Calculated properties

HSE06 hybrid DFT gives TaCs₂O₃F in I4mm, #107 a calculated least direct gap of 4.55 eV and a calculated band gap with spin-orbit coupling of 3.69 eV.
HSE06 hybrid DFT predicts that IrI₂Cl in C2/m, #12 has a calculated least direct gap of 2.38 eV.
r2SCAN meta-GGA predicts that Zn5Al in P63/mmc has a volume of 14.6 Å³ per atom.
r2SCAN meta-GGA predicts that CdLiSb₂ in P4/mmm, #123 has a formation energy of -0.07 eV per atom.
r²SCAN+rVV10 predicts that CsPSe₃ in C2/c, #15 has a formation energy of -0.61 eV per atom.
r²SCAN+rVV10 predicts that Ni₂KSe₂ in I4/mmm, #139 has a least plasma energy over polarisations of 1.83 eV, a share of sunlight that a flat surface absorbs of 67 %, a plasmonic quality −ε1/ε2 at 633 nm of 0.00 and a reflectance at 633 nm of 25 %.
Measurements on In2Ca4N (tetragonal) find a density of 3.82 g/cm³ (X-ray density from lattice parameters). r2SCAN meta-GGA gives In₂Ca₄N in Cmmm, #65 a density of 3.86 g/cm³, an energy above competing phases of -33 meV/atom, a cohesive energy of 3.35 eV/atom and a states at Fermi level of 0.30 per eV per atom.
isotropic Eliashberg theory in PBEsol predicts that SnTh₂Te in R-3m, #166 has a superconducting temperature by isotropic Eliashberg theory of 0.0 K.
r²SCAN+rVV10 predicts that Tl₃PTeSe₂ in Cm, #8 has a magnetic moment of 0.00 μB per atom.
r²SCAN+rVV10 predicts that Sn3As4 in R-3m has a formation energy of -0.03 eV per atom.
r²SCAN+rVV10 gives TaSeF₃ in Cc, #9 a formation energy of -2.62 eV per atom.
r2SCAN meta-GGA gives CsNaAu2Te2 in Ibam a static dielectric constant of 8.5.